Calculated properties

VCr3B2 (vanadium chromium boride) (Fmm2), +0.8% uniaxial deformation along [001] by DFT-r2SCAN -> DOS within ~0.2 eV of EF 0.746 states/eV per atom, strain energy per atom 0.784 meV atom⁻¹, uniaxial tensile stress (negative in compression) 3.394 GPa
NiSi (C2/m) by HSE12s -> DOS within ~0.2 eV of EF 0.284 states/eV per atom, average band velocity magnitude at EF 10.79 10⁵ m/s
Ti2NbGe6 (titanium niobium germanide) (C222) by r2SCAN-L -> DOS within ~0.2 eV of EF 0.359 states/eV per atom
TiGe (P4/mmm) by DFT-r2SCAN -> DOS within ~0.2 eV of EF 0.517 states/eV per atom, polarization-averaged intraband plasma energy 5.489 eV, basal-plane Drude plasma energy ħω_p 5.977 eV, Drude plasma energy ħω_p along the c axis 4.352 eV, directionally averaged resistivity–mean free path product 10.55 10⁻¹⁶ Ω m², ab-plane ρ × λ 9.315 10⁻¹⁶ Ω m²
Na2TiCrTe4 (P2/m) by r2SCAN+rVV10 (remark: doubtful) -> DOS within ~0.2 eV of EF 0.251 states/eV per atom
IrO2 (P42/mnm), +3% uniaxial strain along [001] by LAK -> DOS within ~0.2 eV of EF 0.523 states/eV per atom, strain energy per atom 14.91 meV atom⁻¹, uniaxial tensile stress (negative in compression) 14.93 GPa
intermetallic LaZnGa (Ima2), cell parameters taken from LaZnAl by DFT-r2SCAN -> DOS within ~0.2 eV of EF 0.356 states/eV per atom, polarization-averaged intraband plasma energy 2.156 eV, directionally averaged resistivity–mean free path product 44.45 10⁻¹⁶ Ω m²
ordered Hf0.5Ti0.5Ag (P4mm) by DFT-HSE06 -> DOS within ~0.2 eV of EF 0.454 states/eV per atom, average band velocity magnitude at EF 4.943 10⁵ m/s
Y2CoRu3P4 (yttrium cobalt ruthenium phosphide) (C222), +2% equibiaxial strain in (001), other strain components zero by r2SCAN+SOC -> DOS within ~0.2 eV of EF 0.518 states/eV per atom
intermetallic V2Fe3Al (P4/mmm) by DFT-PBEsol -> DOS within ~0.2 eV of EF 0.837 states/eV per atom, DOS spin polarization near EF 51.46 %, G_VRH 113.2 GPa, Young's modulus E in the Hill approximation 291.6 GPa, elastic stiffness constant C11 375.0 GPa, elastic stiffness constant C12 162.8 GPa
intermetallic Hf2Mo (I4/mmm) by WC -> DOS within ~0.2 eV of EF 1.410 states/eV per atom, average band velocity magnitude at EF 3.274 10⁵ m/s
VWRh6 (P4/mmm) by r2SCAN+SOC -> DOS within ~0.2 eV of EF 0.629 states/eV per atom
intermetallic NiCuIn4 (P4/mmm), cell parameters taken from NiAgIn4 by DFT-HSE06 -> DOS within ~0.2 eV of EF 0.317 states/eV per atom
intermetallic MgTiPtZn (F-43m) by SOGGA11 -> DOS within ~0.2 eV of EF 0.510 states/eV per atom, average band velocity magnitude at EF 2.929 10⁵ m/s, G_VRH 47.55 GPa, Young's modulus E in the Hill approximation 125.7 GPa, elastic stiffness constant C11 145.7 GPa, elastic stiffness constant C12 103.0 GPa
intermetallic Ta2W7 (P-3m1) by DFT-r2SCAN -> DOS within ~0.2 eV of EF 0.322 states/eV per atom
intermetallic Mo3Al2 (P4/mbm) by optB88-vdW -> DOS within ~0.2 eV of EF 0.836 states/eV per atom
GaSnSb (P-3m1) by MS1 -> DOS within ~0.2 eV of EF 0.034 states/eV per atom
HfNbC2 (hafnium niobium carbide) (P4/mmm) by DFT (LDA) -> DOS within ~0.2 eV of EF 0.293 states/eV per atom, average band velocity magnitude at EF 7.128 10⁵ m/s
intermetallic AuAl (P-6m2) by DFT-r2SCAN -> DOS within ~0.2 eV of EF 0.280 states/eV per atom, average band velocity magnitude at EF 11.73 10⁵ m/s
intermetallic SrPd2In (P63/mmc), +1% uniaxial deformation along [11-20] by DFT-PBEsol -> DOS within ~0.2 eV of EF 0.475 states/eV per atom, strain energy per atom 0.495 meV atom⁻¹, uniaxial tensile stress (negative in compression) 0.827 GPa
Cu2SbTe (Amm2) by OFR2 -> DOS within ~0.2 eV of EF 0.397 states/eV per atom, average band velocity magnitude at EF 7.447 10⁵ m/s
ordered Mo0.375W0.625 (C2), cell parameters taken from Nb3W5 by DFT (LDA) -> DOS within ~0.2 eV of EF 0.561 states/eV per atom
orthorhombic tungsten monophosphide, biaxially strained by +2% in the (010) plane by DFT-HSE06 -> DOS within ~0.2 eV of EF 0.307 states/eV per atom, strain energy per atom 19.10 meV atom⁻¹, average in-plane normal stress (+ tensile, − compressive) 10.22 GPa
BaRuPb2O6 (R-3) by revTPSS -> DOS within ~0.2 eV of EF 0.290 states/eV per atom, DOS spin polarization near EF 70.53 %, largest local magnetic moment (spin contribution) 1.348 μB